DFT-HSE06 run on ScAsS2 (space group C2/c) (remark: doubtful: it includes the strain energy of another functional's geometry) finished: formation energy per atom = -1.06 eV per atom
DFT-r2SCAN run on BaMgC4 (space group Cmmm) finished: formation energy per atom = 0.19 eV per atom
SCAN+rVV10 run on In5Sb3As2 (space group C2) finished: formation energy per atom = -0.20 eV per atom
r2SCAN+SOC run on LiInGeF6 (space group P312) finished: formation energy per atom = -2.64 eV per atom